Computed values

SnGe3Si2N8 in No. 6 | LDA | effective mass of electrons: 0.32 mₑ